DFT results

Formula & Symmetry & Theory & Result \\
\hline
Mg$_{3}$Pd$_{12}$Bi & P4/mmm & r2SCAN & real dielectric function ε$_{1}$(633 nm) -5.6; optical dielectric constant (imaginary part, 633 nm) 23 \\
Ca2Mn(PO4)2·2H2O & P-1 & r2SCAN+U & magnetic ordering temperature in the mean-field approximation 5.2 K; Θ$_{CW}$ -5.1 K; spin wave (SW) bandwidth W$_{SW}$ 0.54 meV; spin-wave velocity along the fastest direction 0.44 km s⁻¹; slowest magnon speed 0.04 km s⁻¹ \\
hafnium (Hf) & P6/mmm & r2SCAN & nearest-neighbour spacing d(Hf–Hf) 2.87 Å \\
calcium hexafluorotitanate (CaTiF$_{6}$) & R-3 & r2SCAN shifted to the HSE06 gap & photon energy at which the direct absorption coefficient reaches 1 μm⁻¹ 7.25 eV; calculated blueshift of the absorption onset from the bandgap 0.09 eV; photon energy at which the direct absorption coefficient reaches 10 μm⁻¹ 7.59 eV; direct absorption coefficient at 589 nm 0.00 per μm; η$_{max}$ of an ideal 0.5 μm thick solar cell (direct transitions only) 0.0 % \\
HoCuSb2 & P4/nmm & r2SCAN & density ρ 8.71 g/cc \\
Nb$_{12}$ZnSn$_{3}$ & Pmmm & r2SCAN & R at λ = 450 nm 55 %; R at λ = 550 nm 56 %; R at λ = 633 nm 60 %; R at λ = 650 nm 60 % \\
LaAu$_{12}$Al$_{6}$ & R-3m & r2SCAN & average atomic basin volume of lanthanum from Bader analysis 23.4 Å³; average atomic basin volume of gold from Bader analysis 24.1 Å³; average atomic basin volume of aluminum from Bader analysis 7.0 Å³ \\
CoPd$_{3}$ & Imm2 & r2SCAN & ΔH$_{f}$ 0.0 eV per atom \\